Simulation summary

Formula  Space group  Case  Theory  Remark  Result
(10$\bar{1}$0) slab in vacuum with 8 cation layers cleaved from bulk wurtzite AlN (space group P6_3mc)  -  zero adsorbate coverage  r²SCAN+rVV10  this method missed its lab check  deviation of the cation interplanar spacing d_1,2 from its bulk value (planes indexed from the surface, averaged over the two film surfaces) -2.7 %; deviation of the cation interplanar spacing d_2,3 from its bulk value (planes indexed from the surface, averaged over the two film surfaces) -0.4 %; deviation of the cation interplanar spacing d_3,4 from its bulk value (planes indexed from the surface, averaged over the two film surfaces) -0.1 %; deviation of the cation interplanar spacing d_4,5 from its bulk value (planes indexed from the surface, averaged over the two film surfaces) 0.0 %
gaseous YF3  -  name: yttrium trifluoride  ωB97M-V//ωB97X-D3(BJ)  -  F 2p character of the orbital vacated on vertical ionization 96 %; r$_{rms}$ of the orbital vacated on vertical ionisation 2.1 Å
amorphous In-Ga mixed oxide with a molar In-to-Ga ratio of 1:1  -  In atom (bonded to 7 O at 2.05 to 2.42 Å), melt-quench model no. 1, without defects  r2SCAN meta-GGA  such values missed their lab check, which had only other elements; a learned potential made the glass  ¹¹⁵In nuclear quadrupole coupling constant (C_Q) -318 MHz; quadrupolar asymmetry 0.11
wz-Al$_{0.75}$Sc$_{0.25}$N with Hf and compensating vacancies on 6.25% and 2.08% of the cation lattice sites, respectively  -  (0001) film, ε$_{xx}$ = ε$_{yy}$ = 0%, single SQS cell (Al$_{32}$Sc$_{12}$Hf$_{3}$N$_{48}$), single ferroelectric domain  DFT (PBEsol)  not checked against measurements  stiffness tensor element c$_{11}$ 288 GPa; stiffness tensor element c$_{12}$ 151 GPa; stiffness tensor element c$_{13}$ 127 GPa; stiffness tensor element c$_{33}$ 192 GPa; stiffness tensor element c$_{44}$ 101 GPa
AlN with 16.7% cation-site Gd doping in the layered-hexagonal (h-BN-type) phase, layers held planar  -  in-plane lattice fixed to that of wurtzite (0001) at +3% biaxial strain, one Al$_{40}$Gd$_{8}$N$_{48}$ special quasirandom structure  r2SCAN meta-GGA  not checked against measurements  total energy difference with respect to the wurtzite-phase film 262.4 meV per formula unit
amorphous phase of InGaZnO$_{4}$ (3 K/ps quench)  -  Ga atom (bonded to 4 O; 3.87 Å from the defect) (the higher in coupling of 2 such) at an O vacancy holding one H (charge +1; as H on metal; the missing O was bonded to 2 In and 1 Zn; nearest metals Zn at 1.8 Å, In at 2.1 Å, In at 2.1 Å, Ga at 3.3 Å and Zn at 3.5 Å)  LAK on r²SCAN geometries  such values missed their lab check; a learned potential made the glass  ⁷¹Ga NMR quadrupolar coupling parameter C_Q -9.7 MHz
orthorhombic Ni2 Si1  Pnma  (011) surface, outer planes as cut: Si2/Si2/Ni2/Ni2 at depths of 0.0/0.9/1.1/1.9 Å, axes: 5.0 × 3.7 × 7.0 Å  r²SCAN+rVV10//rev-vdW-DF2  not checked against measurements  γ$_{surf}$ (at mid-range chemical potentials) 2.68 J/m²
gas-phase reaction Ru(C2H5)Cp(CO)2 + HOSiH2OSiH2OH → Ru(OSiH2OSiH2OH)Cp(CO)2 + C2H6  -  second reactant: a molecular model of a pair of neighbouring silanols; surface modeled: silica  PW6B95-D3(BJ)//ωB97X-D3(BJ)  not checked against measurements  enthalpy change of the reaction at 298 K -34.8 kJ/mol
orthorhombic Cu1 S2  Pnnm  -  r²SCAN + Boltzmann transport  this method missed its lab check  ρ$_{a}$(673 K), phonon-limited 40.5 uOhm cm; ρ$_{ph}$ along the b axis at 673 K 61.5 uOhm cm; phonon-limited electrical resistivity along c at 673 K 57.6 uOhm cm; orientationally averaged phonon-limited resistivity at 673 K 51.5 uOhm cm
CCCHO on Mo(110)  -  -  r²SCAN+rVV10//rev-vdW-DF2  the same calculation in rev-vdW-DF2 missed its lab check  formation energy relative to CH$_{4}$(g), H$_{2}$O(g) and H$_{2}$(g) 2.56 eV
orthorhombic Ca1 Ge1  Cmcm  r2SCAN cell and atomic positions, with b > a > c  HSE06 hybrid DFT  -  G/A (ballistic) across (001) 0.302 ×10¹⁵ S/m²; G/A (ballistic) across (100) 0.225 ×10¹⁵ S/m²; G/A (ballistic) across (010) 0.160 ×10¹⁵ S/m²; G/A (ballistic) across (110) 0.225 ×10¹⁵ S/m²; G/A (ballistic) across (101) 0.278 ×10¹⁵ S/m²; G/A (ballistic) across (011) 0.289 ×10¹⁵ S/m²
a-Si$_{3}$N$_{4}$ slab terminated by NH$_{2}$ (4.3 nm⁻²) and NH (4.3 nm⁻²)  -  tetrakis(dimethylamido)hafnium adsorbed, lateral cell area 1.16 nm², under 10 Pa of gas  transition-state theory on HSE06-D3(BJ)//r²SCAN+rVV10  not checked against measurements; one patch of a glass that a learned potential made; the adsorbed molecule has a nearly broken bond; the slab has a lower form  log10(equilibrium coverage) of the molecularly adsorbed species at 250 °C, as a fraction of sites and with reactions neglected -8.0